Relaxed structures from a DFT study of an N vacancy near the interface of SiO2 on the polar faces of Al0.25Ga0.75N

They can include metastable forms and reference structures, such as a clean host or a free molecule. Learned potentials proposed many of the starting structures, and made any amorphous part.

A periodic cell (Al40Ga118H12N149O146Si66, charge +2, net moment 1 μB), relaxed in HSE06:
531
Lattice="11.0371 11.4701 0 -11.9201 11.4701 0 0.8757 -0.6175 24.9292" pbc="T T T"
N -9.139 8.857 0.444
N -2.969 7.177 0.47
N 4.657 10.962 0.516
N -3.302 18.66 0.506
N 5.519 7.848 0.621
N -6.825 11.11 0.595
N -2.067 4.15 0.684
N 0.2 6.481 0.708
N -6.039 7.945 0.676
N -2.473 15.604 0.671
N 5.81 16.337 0.724
N -5.644 16.415 0.733
N 2.887 17.172 0.696
N -0.22 17.905 0.704
N 3.276 5.793 0.835
N 7.826 10.308 0.838
N 6.791 13.332 0.848
N 0.636 14.82 0.817
N -1.082 1.132 0.929
N 1.055 3.415 0.862
Ga 4.114 9.189 0.86
N -0.615 9.541 0.909
N -3.662 10.305 0.868
N 1.481 11.792 0.889
N -10.004 11.915 0.878
N -1.486 12.57 0.928
N -4.653 13.388 0.851
N 3.72 14.104 0.947
N -1.116 21.044 0.852
N -7.753 14.207 0.963
Ga -3.446 5.404 1.24
Ga -7.35 9.327 1.209
Ga -0.319 4.713 1.342
Ga -1.181 7.711 1.269
Ga -4.247 8.501 1.312
Ga 7.301 8.497 1.303
Al -10.377 10.086 1.285
Ga 6.364 11.512 1.317
Ga 3.341 12.248 1.302
Ga -8.143 12.35 1.333
Ga -0.71 16.151 1.322
Ga -3.811 16.872 1.258
Ga 1.536 18.504 1.258
Ga -1.519 19.189 1.27
Ga -2.457 2.38 1.4
Al 5.039 6.175 1.425
Al -1.945 10.826 1.447
Al 9.53 10.856 1.444
Ga -5.089 11.56 1.361
Ga -2.846 13.838 1.401
Ga 2.388 15.42 1.402
Al 4.604 17.64 1.353
Al 0.612 1.668 1.47
Ga 2.799 3.982 1.457
Al 1.11 10.051 1.54
Al 0.21 13.085 1.458
Ga 5.486 14.62 1.489
Ga -5.965 14.656 1.477
Ga 1.882 7.016 1.55
N 2.545 8.842 1.756
N -3.442 5.438 3.232
N -1.219 7.711 3.246
N 7.203 8.474 3.246
N -7.351 9.239 3.211
N -10.348 9.994 3.201
N -3.857 16.923 3.233
N 1.565 18.486 3.245
N -1.595 19.196 3.226
N 0.641 1.648 3.327
N -0.324 4.668 3.286
N 5.016 6.233 3.313
N -4.316 8.482 3.258
N -2.063 10.804 3.318
N 9.467 10.789 3.311
N 6.352 11.535 3.275
N -5.139 11.573 3.3
N -8.174 12.338 3.292
N 3.299 12.272 3.285
N 0.209 13.127 3.319
N -2.918 13.875 3.339
N 8.539 13.857 3.339
N 2.39 15.457 3.338
N -0.721 16.165 3.267
N 4.583 17.685 3.258
N 2.829 3.99 3.381
N 0.947 10.072 3.411
N -5.982 14.687 3.389
N 5.48 14.657 3.4
N 1.89 6.883 3.478
Al 2.199 8.724 3.778
Ga -2.097 4.192 3.927
Ga -2.985 7.21 3.91
Al -6.048 7.987 3.861
Al -9.068 8.764 3.88
Ga -3.832 10.278 3.924
Ga 7.696 10.277 3.928
Ga -6.892 11.025 3.922
Ga -9.949 11.807 3.886
Ga -1.576 12.589 3.936
Ga 9.902 12.594 3.935
Ga 3.695 14.124 3.943
Ga 0.61 14.913 3.945
Ga -2.488 15.669 3.924
Al -5.557 16.422 3.942
Al 5.884 16.439 3.913
Al 2.846 17.215 3.898
Ga -0.229 17.946 3.88
Ga -3.33 18.676 3.908
Ga -1.098 20.981 3.876
Ga 1.036 3.438 3.963
Al 3.261 5.713 4.001
Ga 0.078 6.428 3.98
Al 5.612 7.866 3.998
Ga -0.796 9.504 3.955
Ga 4.637 11.115 4.007
Ga 1.498 11.832 3.96
Ga -4.682 13.345 3.968
Ga 6.789 13.346 3.969
Ga -7.77 14.125 3.958
N 2.429 8.745 5.743
N -6.057 8.023 5.771
N 5.453 8.013 5.824
N -9.966 11.815 5.825
N -5.568 16.444 5.822
N 5.891 16.434 5.807
N 2.806 17.221 5.798
N -0.234 17.92 5.846
N -3.372 18.717 5.848
N 1.978 20.21 5.804
N -1.124 20.985 5.814
N 1.005 3.447 5.888
N -2.034 4.205 5.872
N 3.268 5.738 5.871
N 0.158 6.44 5.918
N -2.963 7.238 5.858
N -0.729 9.501 5.878
N -3.853 10.309 5.878
N 7.643 10.306 5.873
N -6.868 11.01 5.882
N 4.621 11.015 5.917
N 1.512 11.832 5.876
N -1.586 12.582 5.867
N 9.891 12.582 5.864
N -4.712 13.313 5.898
N 6.761 13.298 5.896
N -7.784 14.121 5.89
N 3.685 14.113 5.876
N 0.568 14.917 5.872
N -2.457 15.686 5.864
Al 1.933 6.979 6.405
Al 4.144 9.248 6.441
Ga 1.059 10.031 6.444
Al 1.508 18.452 6.42
Ga 0.63 1.621 6.482
Ga 2.791 3.941 6.487
Al -0.298 4.68 6.489
Ga -3.398 5.456 6.525
Ga -1.198 7.736 6.513
Ga -4.304 8.507 6.505
Ga 7.224 8.513 6.538
Al -7.322 9.254 6.45
Ga -2.055 10.79 6.482
Ga 9.459 10.783 6.458
Al -5.145 11.559 6.489
Al 6.358 11.557 6.514
Ga -8.205 12.311 6.486
Ga 3.262 12.327 6.518
Ga 0.178 13.107 6.5
Ga -2.921 13.868 6.462
Ga 8.552 13.863 6.465
Ga -6.004 14.651 6.504
Ga 5.466 14.655 6.49
Ga 2.352 15.431 6.457
Al -0.716 16.169 6.459
Ga -3.812 16.93 6.531
Ga 4.581 17.715 6.499
Ga -1.584 19.215 6.468
Ga 0.638 21.505 6.461
Ga 5.033 6.218 6.556
N 1.938 6.963 8.308
N 4.189 9.227 8.348
N -0.724 16.138 8.339
N 1.502 18.431 8.318
N 0.659 1.575 8.419
N 2.818 3.914 8.409
N -0.29 4.655 8.36
N -1.203 7.768 8.441
N -7.289 9.232 8.36
N -10.398 10.094 8.42
N 1.075 10.091 8.409
N -2.037 10.774 8.405
N 9.454 10.765 8.386
N -5.15 11.581 8.379
N 6.334 11.573 8.392
N -8.237 12.357 8.434
N 0.214 13.052 8.432
N 8.544 13.85 8.377
N -2.931 13.859 8.376
N -6.042 14.701 8.449
N 5.433 14.695 8.437
N 2.379 15.389 8.386
N -1.626 19.241 8.407
N -3.437 5.439 8.472
N -6.408 6.244 8.488
N 5.077 6.243 8.517
N -4.338 8.482 8.465
N 7.154 8.482 8.476
N 3.244 12.355 8.451
N -3.87 16.914 8.473
Ga 0.128 6.46 8.943
Ga 2.387 8.758 8.905
Al 3.684 14.151 8.947
Ga -0.305 17.932 8.945
Ga 1.954 20.229 8.916
Ga -2.059 4.161 9.032
Ga 3.28 5.687 9.036
Ga -3.815 10.282 9.013
Ga 7.68 10.285 9.018
Ga -6.906 11.041 9.025
Ga 4.572 11.034 9.031
Ga -1.604 12.575 8.991
Ga 9.879 12.571 8.981
Ga -4.698 13.379 9.029
Ga 6.776 13.382 9.031
Al -7.791 14.145 8.952
Ga 0.603 14.863 9.049
Ga -2.488 15.634 9.028
Ga 2.846 17.155 9.031
Ga 1.039 3.384 9.057
Ga -2.965 7.236 9.121
Ga -0.693 9.54 9.087
Al -9.952 11.839 9.052
Al 1.519 11.834 9.054
Al 5.885 16.422 9.139
Ga -3.383 18.705 9.119
Ga -1.126 21.008 9.085
Al -6.048 8.006 9.152
Al 5.433 8.01 9.157
Al -5.583 16.419 9.158
N 2.369 8.683 10.824
N -7.823 14.196 10.784
N 3.649 14.2 10.775
N 1.928 20.157 10.849
N -2.041 4.103 10.937
N 0.167 6.485 10.863
N -3.776 10.29 10.925
N 7.709 10.292 10.924
N -1.614 12.587 10.886
N 9.866 12.585 10.879
N -2.477 15.576 10.935
N -0.274 17.957 10.866
N 0.999 3.307 10.996
N 3.212 5.727 11.013
N -6.938 11.023 11.006
N 4.536 11.019 11.013
N -9.918 11.858 10.998
N 1.556 11.853 11
N -4.654 13.385 10.971
N 6.818 13.385 10.972
N 0.558 14.78 10.989
N 2.77 17.193 11.008
N -3.371 18.709 11.05
N -2.94 7.239 11.053
N -6.128 8.076 11.139
N 5.353 8.081 11.135
N -0.641 9.581 11.079
N -5.598 16.404 11.112
N 5.876 16.403 11.096
N -1.08 21.049 11.078
Al 1.883 6.955 11.173
Al 1.446 18.424 11.18
Ga -0.276 4.674 11.532
Ga -5.118 11.583 11.517
Ga 6.359 11.582 11.514
Ga -8.107 12.467 11.494
Ga 3.364 12.472 11.489
Ga -0.714 16.143 11.533
Al 0.556 1.536 11.562
Al 3.944 9.326 11.638
Ga 1.188 10.04 11.578
Ga -10.288 10.05 11.567
Ga -2.038 10.831 11.554
Ga 9.448 10.832 11.555
Al 0.114 13.006 11.563
Al -2.889 13.839 11.558
Al 8.587 13.837 11.556
Ga -6.088 14.55 11.581
Ga 5.384 14.556 11.574
Ga 2.757 3.895 11.65
Ga -3.316 5.406 11.668
Ga -1.139 7.737 11.738
Ga -4.255 8.54 11.687
Ga 7.23 8.539 11.678
Al -7.524 9.334 11.65
Ga 2.315 15.365 11.653
Ga -3.749 16.876 11.676
Ga -1.574 19.207 11.747
Ga 4.977 6.223 11.809
Ga 4.534 17.687 11.804
O -6.818 13.459 13.026
O 4.629 13.473 13.018
O -8.763 9.734 13.099
O 2.633 9.678 13.073
O 0.237 0.933 13.17
H 2.817 3.807 13.172
O -0.206 12.413 13.175
O -2.603 13.604 13.247
O 8.879 13.599 13.243
H 2.372 15.269 13.176
O -0.101 5.173 13.26
H -0.929 7.856 13.256
O -4.996 11.39 13.284
O 6.503 11.392 13.278
O -0.547 16.623 13.265
H -1.367 19.322 13.266
O -2.789 5.254 13.381
O 7.548 8.91 13.438
O -3.233 16.719 13.391
O -3.952 8.914 13.451
O 4.96 6.123 13.639
O 4.513 17.52 13.63
O -2.402 11.042 13.713
O 9.088 11.038 13.724
Si -3.985 10.407 14.028
Si 7.507 10.4 14.021
Si -1.622 12.549 13.953
Si 9.863 12.551 13.952
Si -1.402 5.258 14.192
Si -1.845 16.7 14.202
Si -6.717 13.737 14.638
Si 4.764 13.778 14.623
O 2.804 19.155 14.645
Si -8.476 9.269 14.679
Si 2.954 9.304 14.671
O 5.928 14.927 14.745
O 3.273 7.738 14.76
O 4.315 10.14 14.825
O -5.556 14.881 14.818
Si 4.139 6.381 15.001
O -7.094 10.02 14.965
Si 3.675 17.82 14.973
O -8.207 14.17 15.09
O 3.292 14.185 15.15
O -1.311 4.019 15.217
O 3.007 5.231 15.233
O -1.414 6.574 15.172
O -1.758 15.459 15.225
O -1.845 18.004 15.197
O 2.544 16.685 15.261
O -0.84 1.469 15.48
O 6.89 10.449 15.526
O -4.56 10.479 15.548
O 5.224 12.53 15.516
O -1.294 12.919 15.488
O -6.327 12.477 15.553
O 1.157 3.248 15.678
O 1.771 9.614 15.731
O 0.715 14.685 15.689
Si 2.696 3.74 15.784
O -9.632 9.557 15.771
Si 5.355 10.951 15.759
Si 2.243 15.203 15.837
O -3.752 5.602 15.885
Si -6.1 10.916 15.864
O -4.182 17.027 15.93
Si -0.407 2.964 15.999
Si -0.85 14.409 16.011
Si 6.671 15.556 16.049
Si -4.808 15.516 16.115
O -6.464 6.568 16.346
Si -2.566 6.681 16.281
Si -2.999 18.115 16.302
O 5.053 6.542 16.372
O 8.586 8.238 16.511
O -2.913 8.266 16.522
O -0.709 9.764 16.561
O -1.038 21.067 16.614
O 7.694 14.495 16.711
O -3.781 14.454 16.772
Si 0.81 9.421 17.039
O 5.477 15.728 17.135
Si 0.495 20.835 17.109
O 4.832 10.614 17.236
O -5.983 15.711 17.216
O 3.039 3.74 17.343
Si -2.112 9.431 17.326
Si 9.434 9.363 17.32
O -6.548 10.606 17.38
O 2.518 15.226 17.41
O -0.857 3.064 17.563
O 8.605 10.735 17.585
O -1.286 14.52 17.578
Si 5.574 5.734 17.714
O -2.043 6.185 17.732
O 0.817 7.901 17.666
O -3.009 10.744 17.658
Si 5.127 17.215 17.663
O -2.483 17.658 17.77
O 0.654 19.379 17.848
Si -2.415 2.971 18.047
Si -2.832 14.423 18.096
O -10.105 10.505 18.193
O 1.304 10.489 18.18
O -4.587 6.267 18.488
O 6.897 6.244 18.572
Si 3.054 4.615 18.674
O 1.716 5.529 18.737
O 4.337 5.61 18.746
O 3.944 17.06 18.743
O -1.635 8.954 18.805
Si 4.902 11.07 18.77
O 8.436 13.054 18.834
Si 2.68 16.048 18.768
O -2.103 20.355 18.826
Si -3.077 5.769 18.906
Si -6.58 11.124 18.905
Si 8.003 11.514 18.893
O -2.99 13.054 18.915
O -2.909 4.159 19.048
Si 1.222 7.046 19.002
Si -3.506 11.539 18.999
O -7.517 12.448 19.043
O 4.026 12.406 19.032
O 1.394 17.009 18.989
Si -3.492 17.229 18.957
O 6.425 11.432 19.063
O -3.324 15.621 19.087
O -5.081 11.565 19.236
Si 0.984 18.552 19.223
O 2.518 7.85 19.527
O 4.41 9.762 19.604
Si -10.321 11.075 19.701
Si 1.162 11.068 19.701
O 3.202 3.466 19.793
O 2.915 14.873 19.848
O 1.983 1.161 19.867
O -7.051 9.881 19.856
O 1.646 12.591 19.929
O 2.22 19.318 19.932
Si -8.487 13.353 19.991
O 0.052 6.893 20.139
Si 9.877 9.836 20.141
O 11.107 10.865 20.13
Si 3.117 13.287 20.057
Si -1.578 9.846 20.16
O 8.575 10.767 20.219
O -0.359 10.899 20.177
O -0.296 18.448 20.231
O -2.605 6.49 20.268
Si 3.187 9.044 20.349
O -2.896 10.754 20.283
O -2.961 17.911 20.332
Si -8.243 9.154 20.682
O 2.072 10.16 20.692
O -9.429 10.251 20.769
Si -1.306 7.12 20.998
Si -1.68 18.626 21.018
O -1.445 8.709 21.282
O -1.94 20.2 21.299
O -7.804 13.339 21.448
O 3.874 13.228 21.486
O 3.583 8.361 21.765
O 5.336 11.096 22.058
O -7.846 8.714 22.203
O -5.865 11.659 22.246
O -1.393 6.461 22.521
Si 4.822 12.53 22.57
Si -6.796 12.898 22.588
O -1.611 18.015 22.568
O 1.338 7.3 22.966
Si 2.706 8.112 23.075
O 5.984 8.344 23.128
O -5.391 8.733 23.21
O 4.937 15.664 23.201
O 0.017 4.249 23.301
O 6.004 13.363 23.306
O -6.012 14.177 23.253
O -3.075 15.347 23.309
O -0.405 15.775 23.301
O 2.353 16.19 23.32
O 1.158 18.813 23.266
O -1.281 1.898 23.399
O -2.694 4.09 23.378
O 2.809 4.812 23.355
O 5.477 5.613 23.449
O -4.088 6.288 23.375
Ga 6.043 10.165 23.397
O 1.216 11.908 23.384
O -1.48 13.329 23.369
O -4.183 17.598 23.363
O 1.566 0.901 23.521
Ga -5.413 10.494 23.538
O 7.737 10.777 23.512
O 4.261 18.106 23.525
Si 2.303 19.881 23.546
Ga 1.133 5.602 23.648
Si -2.525 6.751 23.647
O -2.788 8.332 23.558
O 8.704 8.307 23.581
O 10.358 10.345 23.623
O -3.637 10.935 23.619
O -9.415 9.901 23.692
O -1.08 10.24 23.693
O -7.784 12.205 23.739
Ga 6.582 15.144 23.687
Ga -4.815 15.485 23.728
Ga 0.802 17.063 23.668
Si -2.712 18.262 23.704
Si -1.272 3.446 23.8
Si 6.4 6.982 23.783
Si -5.316 7.294 23.825
O 2.558 9.546 23.837
O 3.766 12.022 23.77
Si -1.616 14.861 23.78
Si 3.804 16.562 23.82
Ga -0.171 0.593 23.881
Ga -0.513 11.94 23.878
Si -2.581 9.832 24.036
Si 8.904 9.839 24.003
Si 3.962 5.585 24.081
O 3.658 7.221 24.122
Si 2.432 11.168 24.059
Si -9.174 11.453 24.054
H 1.55 14.216 24.723
H 1.958 2.767 24.768
H 0.243 9.015 24.819
H -3.752 12.715 24.759
H 7.623 12.707 24.753
H -0.283 20.511 24.762
H 4.682 13.511 24.862
H -6.818 13.678 24.88
